Calculations on Bi2MgMnO6 (space group R3) with r2SCAN+U yield a maximum atomic magnetic moment μ_max of 2.59 μ_B, a magnetic polarization J of 0.00 T and an energetic preference for ferromagnetism over the lowest-lying alternative ordering of -2 meV per magnetic atom.
With r²SCAN, we obtain for C4ScTa4 (space group P-3m1) a magnetic moment per atom of 0.00 μ_B/atom.
Calculations on LiO6TaW (space group P-421m) with r2SCAN+rVV10 yield an atomic volume of 11.2 A^3/atom.
With r2SCAN+rVV10, we obtain for zinc monoarsenide (space group Pbca) a lowest antisite pair formation energy of 2.27 eV.